{"formula": "InY3N2", "sg": "P63/mmc, no. 194", "case": "temperature: 300, mass of: In, mass: 27.0", "xc": "Boltzmann equation in the hybrid HSE06, with In's mass set to 27", "remark": "without scattering by electrons; metallic, and in good metals electrons carry most of the heat; the lattice part leaves out scattering by electrons, so may be too high", "⟨κl⟩ (300 K, BTE, HSE06, one element assigned a different mass) [W m-1 K-1]": 8.75, "maximum directional κ_lat at T = 300 K from the phonon BTE with HSE06 force constants and an artificial mass for one element [W m-1 K-1]": 10.55, "HSE06 Boltzmann-transport lattice thermal conductivity κl along the poorest-conducting direction at 300 K after mass substitution on one element [W m-1 K-1]": 5.14, "phonon thermal conductivity anisotropy (highest/lowest direction) at 300 K from the Boltzmann equation in HSE06, with mass substitution on one element": 2.05, "isotopically pure κ_lat at 300 K (orientational average, phonon BTE, HSE06, mass substitution on one element) [W m-1 K-1]": 8.75, "HSE06 phonon BTE thermal conductivity in the a direction at 300 K with a modified mass for one atomic species [W m-1 K-1]": 10.55}
{"formula": "Ruddlesden–Popper Mn2Ca3O7", "sg": "Cmc21, no. 36", "case": "temperature: 300, grain: 50, mass of: Ca, mass: 87.6", "xc": "Boltzmann equation in the hybrid HSE06, with Ca's mass set to 87.6", "remark": "without scattering by spins", "⟨κl⟩ (300 K, BTE, HSE06, one element assigned a different mass) [W m-1 K-1]": 3.99, "maximum directional κ_lat at T = 300 K from the phonon BTE with HSE06 force constants and an artificial mass for one element [W m-1 K-1]": 4.37, "HSE06 Boltzmann-transport lattice thermal conductivity κl along the poorest-conducting direction at 300 K after mass substitution on one element [W m-1 K-1]": 3.65, "phonon thermal conductivity anisotropy (highest/lowest direction) at 300 K from the Boltzmann equation in HSE06, with mass substitution on one element": 1.20, "isotopically pure κ_lat at 300 K (orientational average, phonon BTE, HSE06, mass substitution on one element) [W m-1 K-1]": 4.01, "HSE06 phonon BTE thermal conductivity in the a direction at 300 K with a modified mass for one atomic species [W m-1 K-1]": 3.65}